DFT results

compound; space group; theory; remark; theoretical Eg [eV]
Ag7 Cs1 S4; P4/n, #85; DFT-r2SCAN; -; 0.81
Ca1 O1 Se2 V1; C2/m, #12; DFT-HSE06; -; 0.00
Ga1 La1 Se2; Pm, #6; DFT-HSE06; -; 0.95
Er1 O4 Sb1; P2_1/c, #14; DFT-HSE06; 4f levels left out; 4.31